{"compound": "sodium actinium cobalt oxide NaAc3Co2O9", "space_group": "P321", "method": "hybrid DFT (HSE06)", "computed smallest direct band-gap energy Eg,dir [eV]": 2.48, "computed electronic band gap Eg with SOC included [eV]": 2.30}
{"compound": "bismuth copper titanium oxide Bi2CuTiO6", "space_group": "P21/c", "method": "DFT (r2SCAN)", "atomic volume [Å³/atom]": 12.3}